PBEsol on HSE06 geometries gives a tantalum-on-hafnium substitution neighboring a vacancy on the oxygen sublattice (Ta_{Hf}–V_{O}) in ordered Hf0.5Zr0.5O2 in Pc (polar orthorhombic phase, Hf and Zr in alternate (001) planes, charge -2, spin 1/2, on the O site with 1 Hf and 2 Zr at a mean 2.11 Å, about C1 symmetry, nucleus: Zr with 6 O at 2.03 to 2.31 Å, 3.06 Å from the atom with the most spin) (remark: not checked against measurements) a quadrupole interaction constant eQV_zz/h for zirconium-91 of 23.1 MHz.

r2SCAN on HSE06 geometries predicts that an aluminum-on-zirconium substitution neighboring an yttrium-on-zirconium substitution (Al_{Zr}–Y_{Zr}) in monoclinic zirconium(IV) oxide in P2_1/c (charge -1, spin 1/2, about C1 symmetry, nucleus: Zr with 7 O at 2.05 to 2.28 Å, 6.76 Å from the atom with the most spin) (remark: this charge is never the stable one) has a quadrupole interaction constant eQV_zz/h for zirconium-91 of -23.5 MHz and a net spin within the atom's Voronoi cell of 0.000 electrons.